DFT results

RhH(CO)4* dissociation to Rh(CO)4* + H* at the (111) surface of rhodium; rev-vdW-DF2 (remark: this method missed its lab check; it probably has a faster way to split); transition-state energy referenced to the vapour-phase reactant: -3.70 eV
the reaction CH3OH* → CH3O* + H* on Ru(10-15) precovered with 2.2 tmm per nm², 1.35 nm² cell, tmm: trimethylenemethane; rev-vdW-DF2 (remark: this method missed its lab check on clean surfaces' barriers; the layer has a lower arrangement that the search missed; counts from the reactant's rearranged layer; the top may be too high, as its layer is in a higher form than the reactant's; the search may have missed a lower arrangement of the layer; any barrier to entering the layer is left out); transition-state energy referenced to the vapour-phase reactant: -0.33 eV
reaction Mo(CH2CHCH2)Cp(CO)2* → Mo(cyclo[CCHCHCHCH])(CH2CHCH2)(CO)2* + H* on Mo(321) precovered with 10.8 O per nm², 1.67 nm² surface supercell; optB88-vdW//rev-vdW-DF2 (remark: the same calculation in rev-vdW-DF2 missed its lab check on clean surfaces' barriers; the barrier may be far too high, as the path may not begin at the reactant's lowest pose; any barrier to entering the layer is left out); transition-state energy referenced to the vapour-phase reactant: 0.05 eV
reaction Ir(Me-amd)(CO)2* → Ir(Me-amd)(CO)* + CO* on Ir(111) precovered with 7.4 O per nm², 1.61 nm² cell, Me-amd: N,N'-dimethylacetamidinate; RPBE//rev-vdW-DF2 (remark: the barrier may be too high, as the path starts above the reactants' lowest state); transition-state energy referenced to the vapour-phase reactant: 1.34 eV; ΔE_TS relative to the clean surface (gas-phase reference for both): 1.98 eV